tetragonal CaSrO₂ (P4/mmm), n-type carriers / r2SCAN with spin–orbit coupling / maximum PF/τ at 300 K 11 ×10¹⁰ W/(m K² s) / maximum PF/τ at 600 K 31 ×10¹⁰ W/(m K² s) / maximum PF/τ at 900 K 56 ×10¹⁰ W/(m K² s)